Computed values

Task: estimate the LAK + Landauer transport result for oxygen at a Σ13 (510)[001] symmetrical tilt grain boundary in body-centered cubic tungsten (interstitial, 1.3 solute atoms/nm²) (remark: the same calculation in r2SCAN missed its lab check on pure metals' clean boundaries; may not be converged).
Answer: specific resistance added to the clean boundary's 0.287 fΩ m², specific resistance 1.14 fΩ m², mean electron reflection probability 47.0 % and Landauer conductance per area 0.4111 ×10¹⁵ S/m²

Q: What does rev-vdW-DF2//r²SCAN+rVV10 give for SiHMe3 adsorbed on bare GaN(10-10) (non-dissociative adsorption, θ = 1.01 nm⁻²) (remark: not checked against measurements; at best metastable, as a reacted form is lower in r2SCAN+rVV10)?
A: The adsorption energy (negative if bound) is -0.79 eV.

Q: What does r²SCAN+rVV10 give for the reaction OH* + H2S → SH* + H2O (surface group's replacement) on amorphous InGaZnO4 with 6.9 OH per nm² (1.16 nm² cell) (remark: one patch of a glass that a learned potential made; other bonds change too)?
A: The length of the new Ga-S bond in the product is 2.24 Å and the length of the new H-O bond in the product is 0.96 Å.

Task: estimate the hybrid DFT (HSE06) result for a scandium-for-hafnium substitution next to a zirconium-for-hafnium substitution in polar orthorhombic HfO$_2$ in #29 (charge 0, spin 1/2, about C1 symmetry, nucleus: Hf with 7 O at 2.03 to 2.24 Å, 2.24 Å from the atom with the most spin) (remark: the electron may be partly the host's own; the isotropic part lacks core polarization).
Answer: isotropic ¹⁷⁷Hf hyperfine coupling a -15.6 MHz and axial ¹⁷⁷Hf hyperfine coupling b (A∥ = a + 2b) 0.33 MHz

Q: What does DFT-PBEsol give for m-phase Hf$_{0.5}$Zr$_{0.5}$O$_2$ (P21/c) containing gallium at 6.25% and phosphorus at 6.25% of all cations (no applied stress, one SQS realization with cell contents Hf$_{14}$Zr$_{14}$Ga$_2$P$_2$O$_{64}$) (remark: not checked against measurements)?
A: The energy relative to the polar Pca21 phase is -59.6 meV per formula unit.

Task: estimate the rev-vdW-DF2 result for Al(C2H5)3 adsorbed on Al-terminated NiAl(100) (remark: some starts fell apart, so it may be short-lived).
Answer: zero-point energy change on adsorption 0 eV, work function change on adsorption (one adsorbate per 1.0 nm²) -0.41 eV and highest harmonic wavenumber of the adsorbate 3015 cm-1

Q: What does hybrid DFT (HSE06) give for a carbon-for-oxygen substitution next to a fluorine-for-oxygen substitution in α-Al$_2$O$_3$ in #167 (ground-state configuration in each charge state) (remark: not checked against measurements)?
A: The relaxation volume (charge 0) is 7.7 Å³.

Q: What does rev-vdW-DF2 give for an interstitial F atom beneath the Cu(100) surface (F coverage 10.2 atoms/nm² (6 per cell), most weakly bound atom at its most stable site 2.15–4.3 Å below the surface, the rest staying adsorbed) (remark: a host atom moved far off its site; metastable, as a structure with a displaced host atom lies lower)?
A: The vibrational frequency of F in the fixed host (lowest of three modes) is 95 cm⁻¹, the vibrational frequency of F in the fixed host (middle of three modes) is 165 cm⁻¹ and the vibrational frequency of F in the fixed host (highest of three modes) is 358 cm⁻¹.